## Ba8Mg2In in C2/m
r2SCAN results
ω_p: 1.17 eV
Fermi-surface rms average of v_F: 2.01 ×10⁵ m/s
electrical resistivity times electron MFP: 79.3 ×10⁻¹⁶ Ω m²
minimum plasma frequency: 1.08 eV
largest principal value of ω_p: 1.29 eV
ρλ along the most favorable axis: 72.1 ×10⁻¹⁶ Ω m²

## AgPbFeF6 in P42nm
HSE06 results
computed direct gap E_g^dir: 3.69 eV
computed band gap in the presence of spin-orbit coupling: 3.61 eV

## Bi2CaPbRb2 in Ibam
r2SCAN+rVV10 results
shortest Ca–Bi bond length: 3.21 angstrom
shortest Pb–Bi bond length: 3.30 angstrom
shortest Rb–Bi bond length: 3.79 angstrom

## AgCrS4Zr in P2/m
r2SCAN results
energy above hull (E_hull): 28 meV atom⁻¹
cohesive energy (E_coh): 4.57 eV/atom
volumetric mass density: 4.37 g/cm^3

## Rh2Zn3Ga2 in C2/m
r2SCAN results
mean atomic volume: 13.8 Å3/atom

## Cs6P4V in P6_3mc
r2SCAN+rVV10 results
zz component of the V electric-field-gradient tensor in its principal axis system: 0.10 ×10²¹ V/m²
V quadrupolar asymmetry parameter η_Q: 0.00
magnitude of e²qQ/h at the V site: 0.129 MHz
highest ν_NQR(V): 0.028 MHz

## Cl7PuRb3 in Cm
r2SCAN+rVV10 results
energy above hull (E_hull): 58 meV atom⁻¹
cohesive energy (E_coh): 3.63 eV/atom
volumetric mass density: 3.43 g/cm^3
ΔE_f with SOC: -2.246 eV/atom

## Sr2AgHg in Amm2
r2SCAN results
reflectance (λ = 450 nm): 49 %
reflectance (λ = 550 nm): 66 %
reflectance (λ = 633 nm): 70 %
reflectance (λ = 650 nm): 71 %

## AgCu3F12K4 in Im-3m
r2SCAN results
mean atomic volume: 13.9 Å3/atom

## Pd3Au2Bi2 in C2/m
r2SCAN results
Fermi-level DOS projected onto Pd 4d orbitals (per eV per Pd atom): 0.21
Fermi-level DOS projected onto Au 5d orbitals (per eV per Au atom): 0.075
Fermi-level DOS projected onto Bi 6s orbitals (per eV per Bi atom): 0.042
Fermi-level DOS projected onto Bi 6p orbitals (per eV per Bi atom): 0.39

## BaPd in Pnma
r2SCAN results
reflection dip wavelength λ_dip: 420 nm
reflectance at the dip minimum: 39 %

## GdIn2Ni9 in P4/mbm
r2SCAN results
remark: metallic, and in good metals electrons carry most of the heat
ratio of bulk to shear moduli (K/G): 2.26
longitudinal sound velocity: 5.12 km s⁻¹
transverse sound velocity: 2.70 km s⁻¹
average speed of sound: 3.02 km s⁻¹
Debye temperature T_D: 378 K
minimum lattice thermal conductivity: 1.0 W/(m·K)

## AgOP2Y2 in C2/m
r2SCAN results
B_0: 95 GPa

## Ga3Ir4NbY2 in P-4m2
r2SCAN results
formation enthalpy: -0.78 eV/atom

## MgHfPdZn in F-43m
r2SCAN results
B_0: 118 GPa

## BiC2NaO6 in Pmc2_1
r2SCAN results
electron DOS effective mass: 1.6 m₀
effective DOS N_c (T = 300 K): 5e+19 cm⁻³
energy difference between the first and second conduction bands: 0.16 eV
hole effective mass m_h*: 4.3 m₀
m*_DOS,h: 5.2 m₀
effective valence band density of states (300 K): 3e+20 cm⁻³